{"formula": "Ba2Sc2P2N", "sg": "I4/mmm", "xc": "r²SCAN", "remark": "doubtful: it relaxed to a cell whose proportions differ from the given one's by over 8%", "stiffness matrix element C33 [GPa]": 14.52, "stiffness matrix element C44 [GPa]": 3.39, "Poisson's ratio (Hill)": 0.226, "polycrystalline longitudinal sound velocity [km s⁻¹]": 3.788, "polycrystalline transverse sound velocity [km s⁻¹]": 2.254, "Debye temperature from elastic wave velocities [K]": 242.6}
{"formula": "SrMg2Sn2", "sg": "I4/mmm", "xc": "r²SCAN", "stiffness matrix element C33 [GPa]": 54.60, "stiffness matrix element C44 [GPa]": 3.08, "Poisson's ratio (Hill)": 0.427, "polycrystalline longitudinal sound velocity [km s⁻¹]": 3.226, "polycrystalline transverse sound velocity [km s⁻¹]": 1.149, "Debye temperature from elastic wave velocities [K]": 126.6}
{"formula": "CaLaPt2As2", "sg": "P-3m1", "xc": "GGA-PBEsol", "stiffness matrix element C33 [GPa]": 102.7, "stiffness matrix element C44 [GPa]": 34.08, "Poisson's ratio (Hill)": 0.322, "polycrystalline longitudinal sound velocity [km s⁻¹]": 3.955, "polycrystalline transverse sound velocity [km s⁻¹]": 2.027, "Debye temperature from elastic wave velocities [K]": 243.6}
{"formula": "CaVPt2Sn", "sg": "I-4m2", "xc": "GGA-PBEsol", "stiffness matrix element C33 [GPa]": 214.8, "stiffness matrix element C44 [GPa]": 28.96, "Poisson's ratio (Hill)": 0.384, "polycrystalline longitudinal sound velocity [km s⁻¹]": 4.079, "polycrystalline transverse sound velocity [km s⁻¹]": 1.769, "Debye temperature from elastic wave velocities [K]": 220.6}
{"formula": "In3GaAl3As7", "sg": "R3m", "xc": "GGA-PBEsol", "stiffness matrix element C33 [GPa]": 125.1, "stiffness matrix element C44 [GPa]": 29.03, "Poisson's ratio (Hill)": 0.278, "hardness (Vickers, empirical estimate) [GPa]": 5.013, "polycrystalline longitudinal sound velocity [km s⁻¹]": 4.724, "polycrystalline transverse sound velocity [km s⁻¹]": 2.621}
{"formula": "CaIrNiSi2", "sg": "I-4m2", "xc": "GGA-PBEsol", "stiffness matrix element C33 [GPa]": 212.7, "stiffness matrix element C44 [GPa]": 85.45, "Poisson's ratio (Hill)": 0.279, "polycrystalline longitudinal sound velocity [km s⁻¹]": 5.452, "polycrystalline transverse sound velocity [km s⁻¹]": 3.018, "Debye temperature from elastic wave velocities [K]": 400.0}
{"formula": "NbBTe", "sg": "R-3m", "xc": "rVV10", "stiffness matrix element C33 [GPa]": 79.43, "stiffness matrix element C44 [GPa]": 25.67, "Poisson's ratio (Hill)": 0.223}
{"formula": "Nb2Pt", "sg": "I4/mcm", "xc": "GGA-PBEsol", "stiffness matrix element C33 [GPa]": 455.0, "stiffness matrix element C44 [GPa]": 97.26, "Poisson's ratio (Hill)": 0.325, "polycrystalline longitudinal sound velocity [km s⁻¹]": 5.354, "polycrystalline transverse sound velocity [km s⁻¹]": 2.728, "Debye temperature from elastic wave velocities [K]": 351.6}
{"formula": "Zr2PdCu2", "sg": "I4/mmm", "xc": "r²SCAN", "stiffness matrix element C33 [GPa]": 178.6, "stiffness matrix element C44 [GPa]": 50.17, "Poisson's ratio (Hill)": 0.435}
{"formula": "CsSnO6I", "sg": "P312", "xc": "GGA-PBEsol", "stiffness matrix element C33 [GPa]": 47.93, "stiffness matrix element C44 [GPa]": 11.71, "Poisson's ratio (Hill)": 0.310, "polycrystalline longitudinal sound velocity [km s⁻¹]": 4.036, "polycrystalline transverse sound velocity [km s⁻¹]": 2.119, "Debye temperature from elastic wave velocities [K]": 267.6}
{"formula": "Zr2PdP3", "sg": "P-4m2", "xc": "GGA-PBEsol", "stiffness matrix element C33 [GPa]": 212.9, "stiffness matrix element C44 [GPa]": 21.20, "Poisson's ratio (Hill)": 0.361, "polycrystalline longitudinal sound velocity [km s⁻¹]": 5.763, "polycrystalline transverse sound velocity [km s⁻¹]": 2.690, "Debye temperature from elastic wave velocities [K]": 352.4}
{"formula": "SrAgLiSi2", "sg": "I-4m2", "xc": "HSE", "stiffness matrix element C33 [GPa]": 90.45, "stiffness matrix element C44 [GPa]": 47.00, "Poisson's ratio (Hill)": 0.209, "polycrystalline longitudinal sound velocity [km s⁻¹]": 5.029, "polycrystalline transverse sound velocity [km s⁻¹]": 3.051, "Debye temperature from elastic wave velocities [K]": 368.8}
{"formula": "Sc2Pd3Pt", "sg": "R-3m", "xc": "HSE", "stiffness matrix element C33 [GPa]": 267.5, "stiffness matrix element C44 [GPa]": 52.77, "Poisson's ratio (Hill)": 0.340, "polycrystalline longitudinal sound velocity [km s⁻¹]": 4.870, "polycrystalline transverse sound velocity [km s⁻¹]": 2.397, "Debye temperature from elastic wave velocities [K]": 310.5}
{"formula": "Ba2TlNbO6", "sg": "I4/m", "xc": "HSE", "stiffness matrix element C33 [GPa]": 229.1, "stiffness matrix element C44 [GPa]": 0.32, "Poisson's ratio (Hill)": 0.438, "polycrystalline longitudinal sound velocity [km s⁻¹]": 4.737, "polycrystalline transverse sound velocity [km s⁻¹]": 1.578, "Debye temperature from elastic wave velocities [K]": 217.8}
{"formula": "Al2CS", "sg": "I-42d", "xc": "r²SCAN", "stiffness matrix element C33 [GPa]": 183.6, "stiffness matrix element C44 [GPa]": 104.9, "Poisson's ratio (Hill)": 0.244, "polycrystalline longitudinal sound velocity [km s⁻¹]": 9.099, "polycrystalline transverse sound velocity [km s⁻¹]": 5.296, "Debye temperature from elastic wave velocities [K]": 706.6}
{"formula": "NiAu8", "sg": "I4/mmm", "xc": "GGA-PBEsol", "stiffness matrix element C33 [GPa]": 194.2, "stiffness matrix element C44 [GPa]": 40.38, "Poisson's ratio (Hill)": 0.433, "polycrystalline longitudinal sound velocity [km s⁻¹]": 3.387, "polycrystalline transverse sound velocity [km s⁻¹]": 1.162, "Debye temperature from elastic wave velocities [K]": 155.1}